First-principles data

When Ti6Co2NiPd3 intermetallic in Cmmm is calculated with r2SCAN+rVV10 (remark: doubtful: the cell and its end members may not have kept one structure), the energy of mixing from Ti2CoPd and Ti2NiPd in the P4/mmm structure is 1.444 meV/atom.
We ran WC on Ti6CoNi2Pd3 intermetallic in Cmmm (remark: doubtful: it includes the strain energy of another functional's geometry) and found that its energy of mixing from Ti2CoPd and Ti2NiPd in the P4/mmm structure is 2.031 meV/atom.